Computed values

Crystal	Symmetry	Case	Functional	Remark	Result
H interstitial in amorphous In-Zn-O (In:Zn = 2:1)	-	simulation cell of 168 atoms, sample ID 4, Fermi level at the conduction band bottom, energies vs. ½H2	HSE06 (relaxed in HSE06)	a learned potential made the glass; not checked against measurements	E_form (q = +1, most stable site) -1.60 eV; formation energy E_f at the most favorable site for charge -1, with the -1 state restricted to the hydride 0.64 eV; formation energy at the energetically preferred site for a hydroxyl beside a pair of trapped electrons, net charge -1 0.19 eV
gaseous MgCl(OSiMe3)	-	name: chloro(trimethylsiloxo)magnesium	r²SCAN-D4//ωB97X-D3(BJ)	not checked against measurements	first vertical ionization energy 9.18 eV; IP_ad 8.68 eV; EA_v 0.44 eV; adiabatic electron affinity EA_ad 0.99 eV; anion VDE 1.89 eV
amorphous SiO2 with 4.1 OH per nm²	-	etch step (*O)2SiF2 + H(g) → (*O)SiF2• + *OH (H• breaking the Si-O back bond, from the O side; once the site has reacted with 1 HF), at a site with one Si that starts bonded to F at 1.57, F at 1.58, O at 1.60 and O at 1.61 Å, whose 1.61 Å bond breaks, 1.45 nm² cell	HSE06-D3(BJ)//r²SCAN+rVV10	this method missed its lab check on barriers; a lower path may exist; one patch of a glass that a learned potential made; one site of one small amorphous model; semilocal DFT tends to lower or remove radicals' barriers; the surface is metastable, as it has a lower form	activation energy Ea with respect to the adsorbed reactant state 1.51 eV; ΔETS vs. isolated reactants 1.50 eV; reverse barrier height 1.09 eV; overall activation energy (maximum energy increase from any state to any subsequent state) 1.51 eV
Y3Ru	Pnma	r2SCAN structure, axes c < a < b	DFT-r2SCAN	-	ballistic conductance per unit area across the (111) plane 0.210 ×10¹⁵ S/m²